- orthorhombic CaTm$_{5}$MgS$_{8}$ (#36): r2SCAN (remark: 4f moments left out) magnetic moment 0.00 μ_B/atom